the protonolysis reaction TiBr₄(g) + CH₃CH₂OH(g) → Ti(CH₃CH₂O)Br₃(g) + HBr(g) was studied in ωB97M-V//ωB97X-D3(BJ), where its Eckart tunneling factor at the highest transition state (100 °C) equals 1.6, its Eckart tunneling factor at the highest transition state (200 °C) equals 1.3, its Eckart tunneling factor at the highest transition state (300 °C) equals 1.2 and its Eckart tunneling factor at the highest transition state (400 °C) equals 1.2.
Within ωB97M-V//ωB97X-D3(BJ), the gas-phase reaction WCl5 + SiH3OH → W(OSiH3)Cl4 + HCl (second reactant: a molecular model of a lone silanol, in its smallest model; surface modeled: silica) is found to have a Eckart tunneling factor at the highest transition state (100 °C) of 1, a Eckart tunneling factor at the highest transition state (200 °C) of 1, a Eckart tunneling factor at the highest transition state (300 °C) of 1 and a Eckart tunneling factor at the highest transition state (400 °C) of 1.
the gas-phase insertion Ti(N(CH3)2)2Cl2 + SiCl2 → Ti(N(CH3)2)2(SiCl3)Cl was studied in ωB97M-V//ωB97X-D3(BJ), where its Eckart tunneling factor at the highest transition state (100 °C) equals 1, its Eckart tunneling factor at the highest transition state (200 °C) equals 1, its Eckart tunneling factor at the highest transition state (300 °C) equals 1 and its Eckart tunneling factor at the highest transition state (400 °C) equals 1.
Within ωB97M-V//ωB97X-D3(BJ), the gas-phase protolysis HfF4 + CH3CH(CH3)OH → Hf(CH3CH(CH3)O)F3 + HF is found to have a Eckart tunneling factor at the highest transition state (100 °C) of 1, a Eckart tunneling factor at the highest transition state (200 °C) of 1, a Eckart tunneling factor at the highest transition state (300 °C) of 1 and a Eckart tunneling factor at the highest transition state (400 °C) of 1.
Within ωB97M-V//ωB97X-D3(BJ), the gas-phase ligand exchange TaCl5 + GeH4 → TaHCl4 + GeH3Cl is found to have a Eckart tunneling factor at the highest transition state (100 °C) of 1, a Eckart tunneling factor at the highest transition state (200 °C) of 1, a Eckart tunneling factor at the highest transition state (300 °C) of 1 and a Eckart tunneling factor at the highest transition state (400 °C) of 1.
the Ir(Me-amd)(CO)₂ + CH₃CH₂I → Ir(Me-amd)(C₂H₅)I(CO)₂ oxidative addition in the gas phase (Me-amd: N,N'-dimethylacetamidinate) was studied in ωB97M-V//ωB97X-D3(BJ), where its Eckart tunneling factor at the highest transition state (100 °C) equals 1.2, its Eckart tunneling factor at the highest transition state (200 °C) equals 1.1, its Eckart tunneling factor at the highest transition state (300 °C) equals 1.1 and its Eckart tunneling factor at the highest transition state (400 °C) equals 1.
the gas-phase abstraction Si(OCH3)4 + O → Si(OCH2)(OCH3)3 + OH was studied in ωB97M-V//ωB97X-D3(BJ), where its Eckart tunneling factor at the highest transition state (100 °C) equals 1.6, its Eckart tunneling factor at the highest transition state (200 °C) equals 1.4, its Eckart tunneling factor at the highest transition state (300 °C) equals 1.3 and its Eckart tunneling factor at the highest transition state (400 °C) equals 1.2.
the protonolysis reaction RuOClF₃(g) + HCl(g) → RuOCl₂F₂(g) + HF(g) was studied in ωB97M-V//ωB97X-D3(BJ), where its Eckart tunneling factor at the highest transition state (100 °C) equals 1.3, its Eckart tunneling factor at the highest transition state (200 °C) equals 1.2, its Eckart tunneling factor at the highest transition state (300 °C) equals 1.1 and its Eckart tunneling factor at the highest transition state (400 °C) equals 1.1.
the gas-phase ligand exchange PtHCl(CO)2 + SiH4 → PtH2(CO)2 + SiH3Cl was studied in ωB97M-V//ωB97X-D3(BJ), where its Eckart tunneling factor at the highest transition state (100 °C) equals 1, its Eckart tunneling factor at the highest transition state (200 °C) equals 1, its Eckart tunneling factor at the highest transition state (300 °C) equals 1 and its Eckart tunneling factor at the highest transition state (400 °C) equals 1.
Within ωB97M-V//ωB97X-D3(BJ), the protonolysis reaction Ga(C₂H₅)I₂(g) + HI(g) → GaI₃(g) + C₂H₆(g) is found to have a Eckart tunneling factor at the highest transition state (100 °C) of 2.2, a Eckart tunneling factor at the highest transition state (200 °C) of 1.6, a Eckart tunneling factor at the highest transition state (300 °C) of 1.4 and a Eckart tunneling factor at the highest transition state (400 °C) of 1.2.
Within ωB97M-V//ωB97X-D3(BJ) (ωB97X-V for some structures), the metathesis reaction WH₂(O)F₂ + SiH₄ → WH₃(O)F + SiH₃F in the gas phase is found to have a Eckart tunneling factor at the highest transition state (100 °C) of 1, a Eckart tunneling factor at the highest transition state (200 °C) of 1, a Eckart tunneling factor at the highest transition state (300 °C) of 1 and a Eckart tunneling factor at the highest transition state (400 °C) of 1.
Within ωB97M-V//ωB97X-D3(BJ), the protolytic ligand substitution of SnCl₄(g) with (CH₃)₂NNH₂(g) that produces Sn(CH₃N(CH₃)NH)Cl₃(g) and releases HCl(g) is found to have a Eckart tunneling factor at the highest transition state (100 °C) of 1, a Eckart tunneling factor at the highest transition state (200 °C) of 1, a Eckart tunneling factor at the highest transition state (300 °C) of 1 and a Eckart tunneling factor at the highest transition state (400 °C) of 1.
Within ωB97M-V//ωB97X-D3(BJ), the oxidative addition reaction IrCl₃ + SiH₂Cl₂ → Ir(SiH₂Cl)Cl₄ in the gas phase is found to have a Eckart tunneling factor at the highest transition state (100 °C) of 1, a Eckart tunneling factor at the highest transition state (200 °C) of 1, a Eckart tunneling factor at the highest transition state (300 °C) of 1 and a Eckart tunneling factor at the highest transition state (400 °C) of 1.
Within ωB97M-V//ωB97X-D3(BJ), the gas-phase protolysis Nb((CH3)3CN)(N(CH3)2)3 + CH3CH(CH3)OH → Nb(CH3CH(CH3)O)((CH3)3CN)(N(CH3)2)2 + HN(CH3)2 is found to have a Eckart tunneling factor at the highest transition state (100 °C) of 1, a Eckart tunneling factor at the highest transition state (200 °C) of 1, a Eckart tunneling factor at the highest transition state (300 °C) of 1 and a Eckart tunneling factor at the highest transition state (400 °C) of 1.
the gas-phase ligand exchange Ir(Me-amd)(CO)2 + SiH2Cl2 → IrCl(CO)2 + SiH2ClN(C(CH3)(NCH3))(CH3) (Me-amd: N,N'-dimethylacetamidinate) was studied in ωB97M-V//ωB97X-D3(BJ), where its Eckart tunneling factor at the highest transition state (100 °C) equals 1, its Eckart tunneling factor at the highest transition state (200 °C) equals 1, its Eckart tunneling factor at the highest transition state (300 °C) equals 1 and its Eckart tunneling factor at the highest transition state (400 °C) equals 1.
Within ωB97M-V//ωB97X-D3(BJ), the gas-phase oxidative addition RhCl(CO)2 + HF → RhHClF(CO)2 is found to have a Eckart tunneling factor at the highest transition state (100 °C) of 1.6, a Eckart tunneling factor at the highest transition state (200 °C) of 1.3, a Eckart tunneling factor at the highest transition state (300 °C) of 1.2 and a Eckart tunneling factor at the highest transition state (400 °C) of 1.2.